{"formula": "the reaction Ru(EtCp)(dmpd)* → Ru(cyclo[C(CHCH3)CHCHCHCH])(dmpd)* + H* on Ru(0001) precovered with 7.5 O per nm²", "case": "1.59 nm² cell, dmpd: 2,4-dimethylpentadienyl", "xc": "harmonic transition-state theory on r²SCAN+rVV10//rev-vdW-DF2", "remark": "the same calculation in rev-vdW-DF2 missed its lab check on clean surfaces' barriers; the barrier may be too high, as the path starts above the reactants' lowest state; any barrier to entering the layer is left out; may be too fast, as any rise to the separated fragments isn't counted", "log10 of the reactive uptake coefficient at 300 °C, excluding site blocking by the layer": 0.0}
{"formula": "the reaction N2H4* → NH2NH* + H* on Mo(110) precovered with 8.0 O per nm²", "case": "1.12 nm² cell", "xc": "harmonic transition-state theory on rev-vdW-DF2", "remark": "this method missed its lab check on clean surfaces' barriers; the barrier may be too high, as the path starts above the reactants' lowest state; any barrier to entering the layer is left out", "log10 of the reactive uptake coefficient at 300 °C, excluding site blocking by the layer": 0.0}